{"compound": "PtRu", "space_group": "P-6m2", "method": "r2SCAN meta-GGA", "near-Fermi-level density of states (DOS, window half-width ≈ 0.4 eV) [states/eV per atom]": 1.341}
{"compound": "Ba2LaTi3O9", "space_group": "P2/m", "system": "Mo substituting for Ti (site 2 of 2), 1 in 6", "method": "DFT (PBEsol)", "near-Fermi-level density of states (DOS, window half-width ≈ 0.4 eV) [states/eV per atom]": 0.197, "electron spin polarization in an energy window around E_F [%]": -5.72, "total spin magnetic moment of the cell [μB]": 1.763, "largest on-site spin moment [μB]": 0.867}
{"compound": "NbPt6In", "space_group": "P4/mmm", "method": "HSE03", "near-Fermi-level density of states (DOS, window half-width ≈ 0.4 eV) [states/eV per atom]": 0.240}
{"compound": "full-Heusler Co₂FeGa", "method": "optB86b-vdW", "near-Fermi-level density of states (DOS, window half-width ≈ 0.4 eV) [states/eV per atom]": 0.532, "electron spin polarization in an energy window around E_F [%]": -18.56, "largest on-site spin moment [μB]": 2.714}
{"compound": "LaRuCoB2", "space_group": "I-4m2", "system": "neutral La interstitial, 25-atom cell", "method": "HSE06 hybrid DFT", "near-Fermi-level density of states (DOS, window half-width ≈ 0.4 eV) [states/eV per atom]": 0.299}
{"compound": "N₂Ti₃Zr", "space_group": "Amm2", "method": "DFT-LDA", "near-Fermi-level density of states (DOS, window half-width ≈ 0.4 eV) [states/eV per atom]": 0.556}
{"compound": "Pt₃V", "space_group": "P6₃/mmc", "system": "Ag substitutional on Pt (Ag_Pt), 1 of 18 replaced", "method": "r2SCAN meta-GGA", "near-Fermi-level density of states (DOS, window half-width ≈ 0.4 eV) [states/eV per atom]": 0.844, "electron spin polarization in an energy window around E_F [%]": 46.42, "total spin magnetic moment of the cell [μB]": 7.309, "largest on-site spin moment [μB]": 1.327}
{"compound": "CaMg₄Rh", "space_group": "Pmma", "system": "neutral Mg-site vacancy (VMg) (5-fold site), simulation box of 24 atoms", "method": "r2SCAN meta-GGA", "near-Fermi-level density of states (DOS, window half-width ≈ 0.4 eV) [states/eV per atom]": 0.502}